DFT results

[rev-vdW-DF2] SiBr3N(CH3)2 on Si-terminated NbSi2(10-12): shortest bond from adsorbate Br to surface Nb = 3.03 Å, C-N bond length within the adsorbate = 1.48 Å, N-Si bond length within the adsorbate = 1.75 Å, longest Si-Br bond length within the adsorbate = 2.26 Å